β-Si3N4 (0001) facet functionalized with NH2 at 6.0/nm² and NH at 6.0/nm², C atom (in C2H7GaN; bonded to 2 H, C and Ga) of the adsorbed product of the step N-GaEt2* + NH3 → N-GaEt(NH2)* + C2H6 (earlier: GaEt3 binds at N-H and loses Et as C2H6), areal coverage of 0.67 per square nanometer by HSE06 ΔSCF on r2SCAN+rVV10 geometries (remark: its lab check passed, but had no case like this; the product may have lower forms) => C 1s binding energy (referenced to the vacuum level of the adsorbate-free surface, calibrated to one measured line) 287.97 eV
bare Rh(111), C atom (bonded to 2 H, C and S) of intact adsorbed BuSH, coverage 1.01 per nm² by RPBE ΔSCF on r2SCAN+rVV10 geometries (remark: its lab check passed, but had no case like this; at best metastable, as a reacted form is lower) => C 1s binding energy (referenced to the Fermi level, calibrated to one measured line) 284.97 eV
α-quartz SiO2(0001) with 9.7 geminal silanols per nm², C atom (in C12H33HfN4; bonded to 3 H and C; C-C 1.53 Å; one of 3 alike) of reacted Hf(NEtMe)4 (turned into C12H33HfN4 (with H from the slab, on O)), coverage 0.70 per nm² by HSE06 ΔSCF on r2SCAN+rVV10 geometries (remark: its lab check passed, but had no case like this; other products may be lower) => C 1s binding energy (referenced to the vacuum level of the adsorbate-free surface, calibrated to one measured line) 290.02 eV
uncovered (110) face of tungsten, C atom (bonded to 3 H and C; one of 2 alike) of intact adsorbed iPrOH, areal coverage of 0.88 per square nanometer by RPBE ΔSCF on r2SCAN+rVV10 geometries (remark: its lab check passed, but had no case like this; the hole is probably overscreened in this small cell) => C 1s binding energy (referenced to the Fermi level, calibrated to one measured line) 285.43 eV
uncovered (0001) face of ruthenium, C atom (in C4CrO4; bonded to O and Cr, and to Ru of the surface) of reacted Cr(CO)6 (split into C4CrO4 (on Ru) and 2 × CO (on Ru)), areal coverage of 0.99 per square nanometer by RPBE ΔSCF on r2SCAN+rVV10 geometries (remark: its lab check passed, but had no case like this; other products may be lower) => C 1s binding energy (referenced to the Fermi level, calibrated to one measured line) 284.99 eV
clean m-HfO2(-111), C atom (in C5HF6O2; bonded to H and 2 C) of reacted hexafluoroacetylacetone (enol) (split into C5HF6O2 (on Hf) and H (on O)), areal coverage of 0.76 per square nanometer by r2SCAN ΔSCF on r2SCAN+rVV10 geometries (remark: its lab check passed, but had no case like this; other products may be lower) => C 1s binding energy (referenced to the vacuum level of the adsorbate-free surface, calibrated to one measured line) 290.34 eV
uncovered (110) face of molybdenum, C atom (in CH3; bonded to 3 H, and to 3 Mo of the surface) of the adsorbed product of the step OMe* → O* + CH3* (earlier: OMe is adsorbed alone), areal coverage of 0.89 per square nanometer by PBEsol ΔSCF on r2SCAN+rVV10 geometries (remark: the product may have lower forms) => C 1s binding energy (referenced to the Fermi level, calibrated to one measured line) 284.23 eV
hydroxylated wurtzite ZnO(0001), with 5.6 bridging OH per nm², C atom (in C5H7O2; bonded to O and 2 C; one of 2 alike) of reacted acetylacetone (enol) (split into C5H7O2 (on Zn) and H (on O)), coverage 0.92 per nm² by PBEsol ΔSCF on r2SCAN+rVV10 geometries (remark: the slab has an unscreened polarization field; the slab's own field lowers the top's lines by roughly 0.2 eV against the substrate's; other products may be lower; less sure, as electrons probably drifted into a level that the hole pulls down) => C 1s binding energy (referenced to the vacuum level of the adsorbate-free surface, calibrated to one measured line) 290.33 eV